Simulation summary

Y-site La (5-fold site) in orthorhombic Y<sub>4</sub>C<sub>5</sub> in #55 (site fraction 1/16) was studied in r²SCAN+SOC (remark: doubtful: it includes the strain energy of another functional's geometry), where its substitutional energy equals 0.49 eV.
Zr2Pt2SSe7 in P3m1 was studied in LDA, where its near-Fermi-level density of states (DOS, window half-width ≈ 0.4 eV) equals 0.196 states/eV per atom.